{"formula": "pristine α-Al₂O₃(0001)", "case": "surface Al atom (bonded to H and 3 O; 0.5 Å above the adsorbate-free surface's top heavy atom) beside reacted SiH3(NiPr2) (split into C6H16NSi (on Al and O) and H (on Al)), 0.73 nm⁻² coverage", "xc": "r2SCAN ΔSCF on r2SCAN+rVV10 geometries", "remark": "its lab check passed, but had no case like this; other products may be lower", "Al 2p3/2 binding energy shift relative to the substrate peak [eV]": -1.25, "initial-state contribution to the Al 2p3/2 core-level shift relative to the substrate peak [eV]": -1.50, "final-state contribution to the Al 2p3/2 core-level shift relative to the substrate peak [eV]": 0.25}